Computed values

Crystal  Space group  Method  Volume [Å³/atom]
tetragonal ordered CaS<sub>0.5</sub>Se<sub>0.5</sub>  #123  PET-OMat-S (machine-learned potential)  25.0
tetragonal Ge1 Ti1 Zr1  #139  DFT (r2SCAN)  18.1
trigonal Be1 Cd1 S1 Se1  #156  MS-B86bl  21.5
rhombohedral Ba4 Cl1 H1 N2  #166  DFT (r2SCAN)  25.9
trigonal Hf1 Mo1 Pt1 S6  #156  rVV10  20.3
TiMo2B4  Immm  DFT (LDA)  9.2
tetragonal Hf1 N1 Ti1  #129  OFR2  13.5
CuPN2  I-42d  DFT (PBEsol)  9.5